First-principles data

compound, case, functional, result
H-Ge(110) surface with each top Ge atom singly terminated, "etch step (*Ge)(*GeH)2Ge(NH2) + H2O(g) → (*Ge)(*GeH)Ge(NH2)(OH) + *GeH2 (H2O breaking the Ge-Ge chain bond), periodic slab with a lateral area of 1.36 nm²", r²SCAN+rVV10, Ge-O distance at the transition state (a bond that the reaction forms) 1.92 Å; Ge-H distance at the transition state (a bond that the reaction forms) 1.77 Å; scissile O–H bond length in the transition structure 1.19 Å; scissile Ge–Ge bond length in the transition-state geometry 3.62 Å; lower bound on the imaginary frequency of the transition state 583 cm^-1
(101)-oriented alpha-cristobalite SiO2 with a silanol number of 4.9 OH/nm2 (all single silanols), "reaction O-GeF3* + H2O → O-GeF2(OH)* + HF (co-reactant's ligand exchange; following O-H* + GeF4 → O-GeF3* + HF; the grafted Ge is bonded to one O of the surface), periodic cell with a 1.63 nm² cross section", r²SCAN+rVV10, "TS bond length of the new Ge-O bond 1.80 Å; TS bond length of the new H-O bond 1.09 Å; TS bond length of the new H-F bond 1.21 Å; transition-state O-H bond length, shorter of the two bonds broken 1.15 Å; transition-state O-H bond length, longer of the two bonds broken 1.35 Å; TS bond length of the scissile Ge-F bond 2.07 Å"